Compound  Space group  System  Theory  Remark  Energy relative to the ferromagnetic start [meV per Fe atom]
Fe8Nb3Ta  #160  spin-paired calculation  mBEEF  doubtful: it includes the strain energy of another functional's geometry  293.9
Fe5Ge  #164  spin-paired calculation  RPA@PBEsol  doubtful: it includes the strain energy of another functional's geometry  399.0